Crystal & Symmetry & Case & Functional & Remark & Result & experiment \\
\hline
ordered Mg$_{0.5}$Zn$_{0.5}$O & #156 & - & r²SCAN & - & cell length a 3.261 Å; lattice parameter c 5.134 Å & - \\
C40 TaSi2 & P6222 & Ga substituting for Si, 16.7% Ga & GGA-PBEsol & - & cell length a 4.784 Å; lattice parameter c 6.621 Å; average distance from the impurity site to the 14 nearest atoms 2.860 Å; relative change in mean atomic volume 1.860 % & - \\
AlAs$_4$GaIn$_2$ & #82 & tin dopant on an aluminum site (Sn$_{\mathrm{Al}}$), 1 in 4 & GGA-PBEsol & - & cell length a 5.940 Å; lattice parameter c 11.76 Å; average distance from the impurity site to the 4 nearest atoms 2.637 Å; relative change in mean atomic volume 2.493 % & - \\
ordered NiSe$_{0.5}$S$_{0.5}$ & #156 & phosphorus dopant on a sulfur site (P$_{\mathrm{S}}$), 1 in 9 & GGA-PBEsol & - & cell length a 3.522 Å; lattice parameter c 5.114 Å; average distance from the impurity site to the 6 nearest atoms 2.313 Å; relative change in mean atomic volume -0.123 % & - \\
RbLi2H3 & P-3m1 & Zn substituting for Li, 1 in 8 & r²SCAN & doubtful & cell length a 3.462 Å; lattice parameter c 8.232 Å; average distance from the impurity site to the 6 nearest atoms 2.203 Å; relative change in mean atomic volume 7.025 % & - \\
Mo$_3$P$_5$TaW & #156 & arsenic dopant on a phosphorus site (As$_{\mathrm{P}}$) (site 4 of 5), 1 in 20 & LDA & - & cell length a 3.209 Å; lattice parameter c 15.99 Å; average distance from the impurity site to the 6 nearest atoms 2.520 Å; relative change in mean atomic volume 0.555 % & - \\
Al$_2$S$_3$ & #9 & - & r²SCAN & - & cell length a 11.29 Å; unit-cell edge length b 6.472 Å; lattice parameter c 7.036 Å & - \\
HfSSe & #187 & tellurium dopant on a selenium site (Te$_{\mathrm{Se}}$), 1 in 8 & r2SCAN+D3(BJ) & - & cell length a 3.593 Å; lattice parameter c 12.82 Å; average distance from the impurity site to the 3 nearest atoms 2.868 Å; relative change in mean atomic volume 1.479 % & - \\
ordered In$_{0.75}$Ga$_{0.25}$Bi & #121 & - & GGA-PBEsol & - & cell length a 6.818 Å; lattice parameter c 9.771 Å; mass per unit volume 9.140 g/cm³; average nearest-neighbor distance 3.021 Å; shortest interatomic distance d$_{min}$ 2.969 Å & - \\
AgAuSn & #107 & - & GGA-PBEsol & - & cell length a 3.673 Å; lattice parameter c 8.565 Å; mass per unit volume 12.17 g/cm³; average nearest-neighbor distance 2.825 Å; shortest interatomic distance d$_{min}$ 2.803 Å & - \\
ordered In$_{0.5}$Al$_{1.5}$O$_3$ & #146 & tin dopant on an aluminum site (Sn$_{\mathrm{Al}}$) (site 1 of 3), 1 in 12 & GGA-PBEsol & - & cell length a 5.046 Å; lattice parameter c 13.46 Å; average distance from the impurity site to the 6 nearest atoms 2.072 Å; relative change in mean atomic volume 3.762 % & - \\
AuCuSb$_2$ & #164 & - & GGA-PBEsol & - & cell length a 4.294 Å; lattice parameter c 5.247 Å; mass per unit volume 9.988 g/cm³; average nearest-neighbor distance 2.688 Å; shortest interatomic distance d$_{min}$ 2.623 Å & - \\
Li3Ag & P63/mmc & Mg substituting for Li, 1 in 18 & GGA-PBEsol & - & cell length a 5.736 Å; lattice parameter c 4.629 Å; average distance from the impurity site to the 12 nearest atoms 2.888 Å; relative change in mean atomic volume 1.177 % & - \\
WC-type NNb & - & tantalum dopant on a niobium site (Ta$_{\mathrm{Nb}}$), 25% Ta & r²SCAN & - & cell length a 2.950 Å; lattice parameter c 2.880 Å; average distance from the impurity site to the 6 nearest atoms 2.223 Å; relative change in mean atomic volume -0.096 % & - \\
AlAs$_3$GaIn & #156 & - & GGA-PBE & - & cell length a 4.169 Å; lattice parameter c 10.21 Å & - \\
Hf$_2$O$_8$TiV & #6 & fluorine dopant on an oxygen site (F$_{\mathrm{O}}$) (site 3 of 8), 1 in 16 & GGA-PBEsol & - & cell length a 6.291 Å; unit-cell edge length b 3.910 Å; lattice parameter c 9.000 Å; average distance from the dopant site to its nearest neighbor 1.952 Å; relative change in mean atomic volume 0.840 % & - \\
AlB$_5$N$_6$ & #189 & - & PBE+D3(BJ) & - & cell length a 4.527 Å; lattice parameter c 6.421 Å; mass per unit volume 2.405 g/cm³; average nearest-neighbor distance 1.487 Å; mean separation ⟨d⟩ between aluminum and its 3 closest neighbors 1.729 Å & - \\
AsTa & #109 & phosphorus dopant on an arsenic site (P$_{\mathrm{As}}$), 1 in 18 & GGA-PBE & - & cell length a 3.452 Å; lattice parameter c 11.78 Å; average distance from the impurity site to the 6 nearest atoms 2.573 Å; relative change in mean atomic volume -0.554 % & - \\
ordered MoS$_{0.5}$Se$_{1.5}$ & #156 & indium dopant on a molybdenum site (In$_{\mathrm{Mo}}$) (next to 6 Se), under -0.75% of biaxial strain in the (0001) plane, 12.5% In & PBE+D3(BJ) & - & cell length a 3.221 Å; lattice parameter c 12.80 Å; average distance from the impurity site to the 6 nearest atoms 2.709 Å; relative change in mean atomic volume 1.664 % & - \\
C$_2$LiMo & #166 & - & r²SCAN & - & cell length a 3.089 Å; lattice parameter c 15.34 Å & - \\
Ti2NbCN2 & P-3m1 & Ta substituting for Nb, 11.1% Ta & GGA-PBE & - & cell length a 3.054 Å; lattice parameter c 7.574 Å; average distance from the impurity site to the 6 nearest atoms 2.154 Å; relative change in mean atomic volume 0.152 % & - \\
MoSe$_3$TeW & #156 & - & PBE+D3(BJ) & - & cell length a 3.327 Å; lattice parameter c 13.00 Å & - \\
Mo3TlTe3 & P63/m & - & GGA-PBE & - & cell length a 9.745 Å; lattice parameter c 4.609 Å & a = 9.441 Å \\
Al2Sc5N7 & I-4m2 & C substituting for N (site 3 of 4), 14.3% C & GGA-PBEsol & - & cell length a 3.339 Å; lattice parameter c 33.64 Å; average distance from the impurity site to the 4 nearest atoms 2.110 Å; relative change in mean atomic volume 2.192 % & - \\